DFT results

* iPrOH adsorbed on Ru(0001), with a quarter layer of O in hcp hollows (2×2), molecularly adsorbed at 0.99 per nm²: r2SCAN+rVV10 shortest bond length between an O atom of the adsorbate and an Ru atom of the surface 2.19 angstrom, shortest O-H···O hydrogen bond length, from the adsorbate's H to the acceptor 2.26 angstrom, largest change in C-O bond length on adsorption 0.033 angstrom